Calculated properties

According to GGA-PBE, WCS (space group C2/m) (at 7.5 GPa) has a calculated bandgap energy of 0.00 eV.

At the LDA level, SnPb3O4 (space group I4mm) (-1.2% biaxial strain in the (001) plane) shows a calculated bandgap energy of 0.80 eV.

According to HSE06@PBE, In4Al2P5As (space group Pm) has a calculated bandgap energy of 1.48 eV.

According to GGA-PBEsol, In2PI (space group P-6m2) (at 4 GPa) has a calculated bandgap energy of 0.00 eV.

At the B3LYP level, Sc2Ge2Se5 (space group P-3m1) shows a calculated bandgap energy of 1.79 eV.

At the rSCAN level, Pb2SSeTe2 (space group C2/m) shows a calculated bandgap energy of 0.00 eV.

At the LDA level, Bi2Sb2Se3STe2 (space group Pm) (+2.25% shear strain between [100] and [010]) shows a calculated bandgap energy of 0.34 eV.

According to HSE06@PBE, Ca3GeSe4 (space group Pmmm) has a calculated bandgap energy of 1.92 eV.

According to r²SCAN, FeCo2Pt (space group Pmm2) has a calculated bandgap energy of 0.00 eV.

At the BLYP level, MoSeTe (space group Imm2) (Imm2 order with 65% unlike pairs) shows a calculated bandgap energy of 0.76 eV.

According to GW (G0W0 from LDA), ordered Sn0.5Ge0.5O2 (space group Cmmm) has a calculated bandgap energy of 2.34 eV.

At the GGA-PBE level, TaNb3 (space group Pm-3n) shows a calculated bandgap energy of 0.00 eV.